alpha-quartz silica, Cuᵢ-Ge_Si, charge +2, spin 1/2, about C1 symmetry, nucleus: O with 1 Si at 1.68 Å, 1 Ge at 1.78 Å and 1 Cu at 2.16 Å, 2.16 Å from the atom with the most spin by r2SCAN on HSE06 geometries (remark: in a test radical the isotropic part was over 25% off the all-electron value) → Fermi contact hyperfine coupling a_iso of ¹⁷O -32.5 MHz, A_dip(¹⁷O) (A∥ = A_iso + 2A_dip) -9.64 MHz
gaseous PtMe2(PMe3), name: dimethyl(trimethylphosphine)platinum by ωB97M-V without VV10//ωB97X-D3(BJ) → electric dipole moment 4.98 D
hexagonal Ru (ruthenium) (P6₃/mmc, No. 194), in shear on (11-20) along [0001], other stresses relaxed by DFT (r2SCAN) → frequency of the softest non-translational phonon mode in a small supercell under 7% shear strain (negative values denote imaginary modes) 3.23 THz, frequency of the softest non-translational phonon mode in a small supercell under 10.5% shear strain (negative values denote imaginary modes) 0.44 THz
reaction cyclo[CCCHCHCHCH]* → CCHCHCHCHC* on Mo/Si-terminated tetragonal MoSi2(110) by rev-vdW-DF2 (remark: this method missed its lab check) → activation energy from the adsorbed reactant 2.02 eV
monoclinic InGaZnO₄ (IGZO) (P2/m, No. 10), Oᵢ-Oᵢ, with its cations ordered, net spin 1 μB at charge -1 and 0 μB at charge -2 by HSE06 + one-dimensional multiphonon theory (remark: one charge is never the lowest (negative U); the pair isn't bound at some charges; other routes probably dominate; such values missed their lab check badly, and real capture can be far faster) → direct MPE electron capture cross section at 300 K (initial charge -1) 5.3e-19 cm², direct MPE electron capture cross section at 150 K (initial charge -1) 2.2e-19 cm², direct MPE electron capture cross section at 450 K (initial charge -1) 7.3e-19 cm², direct multiphonon electron capture coefficient at 300 K for the defect in charge state -1 1.2e-11 cm³/s, Eσ for electron capture near 300 K, initial charge state q = -1 0.02 eV
all-amorphous Al₂O₃-on-InGaZnO₄ stack, O vacancy with added H (charge +3; 0.4 Å into the amorphous InGaZnO4 from the interface; nearest its centre are H at 0.0 Å, O at 1.0 Å and O at 2.3 Å) in a stack by PBEsol on HSE06 geometries (remark: atoms' shifts narrowly missed their lab check; one small model of the interface; includes a wider rearrangement of the stack; an unsure alignment; atoms move off their sites; the passivant doesn't stay bonded at the defect) → change in initial-state O 1s binding energy caused by the defect at one atom 2.7 Å from its centre 0.50 eV, change in initial-state Zn 2p binding energy caused by the defect at one atom 2.8 Å from its centre 0.63 eV, change in initial-state Al 2p binding energy caused by the defect at one atom 2.9 Å from its centre 0.47 eV, change in initial-state Al 2p binding energy caused by the defect at one atom 3.0 Å from its centre 1.47 eV, change in initial-state O 1s binding energy caused by the defect at one atom 3.0 Å from its centre -0.21 eV, change in initial-state In 3d binding energy caused by the defect at one atom 3.1 Å from its centre 0.46 eV
near-interfacial O_i defect in an a-HfO₂/a-In₃GaZn₂O₈ stack, 4.3 Å into the amorphous In3GaZn2O8 from interface 2, bonded to 1 In + 2 O at charge +2, bonded to 3 In + 1 Zn at charge -2 by hybrid DFT (HSE06) (remark: one site in one model; the glass itself may hold the carrier; not converged with the cell's size; its depth differs with its charge; this method missed its lab check; includes rebonding) → ΔQ between the relaxed geometries of charge states +2 and 0 20.6 amu^½ Å
amorphous In-Ga-Zn oxide (In:Ga:Zn = 1:1:2), O atom (of a hydroxyl; neighbours Zn at 1.98 Å (which has 5 O), Zn at 2.05 Å (4 O), In at 2.33 Å (6 O); H at 1.002 Å; 1.0 Å from the defect) at interstitial H (charge +1; as a hydroxyl; nearest metals Zn at 2.2 Å, Zn at 2.4 Å, Zn at 2.5 Å, Ga at 2.5 Å and In at 2.7 Å), 1 eV broadening, energy scale calibrated to ZnO's measured peak by LAK with a full core hole on r2SCAN geometries (remark: not checked against measurements; a learned potential made the glass) → peak absorption cross section at the oxygen K edge (1st peak out of 2) 1.04 Mb, cross section at the 2nd of 2 maxima in the O K-edge NEXAFS 1.28 Mb